Crystal & Space group & Functional & Average volume per atom [Å^3/atom] \\
\hline
Re₂S₃Te & P3m1 & PBE+D3(BJ) & 18.6 \\